First-principles data

amorphous mixed oxide of indium, gallium and zinc in the atomic proportions 5:1:6, O atom (bonded to 1 In and 3 Zn; 3.86 Å from the defect) at interstitial H (charge +1; as a hydroxyl; nearest metals In at 2.5 Å, In at 2.7 Å, In at 2.7 Å, Zn at 2.8 Å and Zn at 3.0 Å) by r²SCAN (remark: such values missed their lab check; a learned potential made the glass) -> ¹⁷O quadrupole coupling constant (C_Q) 2.94 MHz, electric field gradient asymmetry parameter 0.17
a-InGaZnO4 obtained at a quenching rate of 270 K ps⁻¹, O atom (neighbours Zn at 1.85 Å (which has 4 O), Ga at 2.05 Å (6 O), In at 2.07 Å (6 O), Zn at 2.10 Å (6 O); H at 2.22 Å; 2.22 Å from the defect) at interstitial H (charge -1; as H on metal; nearest metals Ga at 1.5 Å, Zn at 2.5 Å, In at 2.6 Å, Zn at 2.9 Å and In at 3.3 Å) by r²SCAN (remark: such values missed their lab check; a learned potential made the glass; usually not the lowest form at this charge) -> ¹⁷O quadrupole coupling constant (C_Q) 1.92 MHz, electric field gradient asymmetry parameter 0.54
amorphous Ga2O3, O atom (bonded to 3 Ga; 3.75 Å from the defect) at an O vacancy holding one H (charge -1; as H on metal; the missing O was bonded to 3 Ga; nearest metals Ga at 1.7 Å, Ga at 1.9 Å, Ga at 2.2 Å, Ga at 2.7 Å and Ga at 3.2 Å) by r²SCAN (remark: such values missed their lab check; a learned potential made the glass; metals trap two of the electrons, and in HSE06 such forms are almost never as stable as charge +1) -> ¹⁷O quadrupole coupling constant (C_Q) 3.45 MHz, electric field gradient asymmetry parameter 0.69
amorphous In-Ga mixed oxide with a molar In-to-Ga ratio of 1:2, O atom (bonded to 1 In and 2 Ga; 3.95 Å from the defect) at interstitial H (charge -1; as H on metal; nearest metals In at 1.9 Å, In at 1.9 Å, Ga at 2.7 Å, Ga at 2.8 Å and Ga at 3.3 Å) by HSE06 on r2SCAN geometries (remark: such values missed their lab check; a learned potential made the glass; usually not the lowest form at this charge) -> ¹⁷O quadrupole coupling constant (C_Q) 4.36 MHz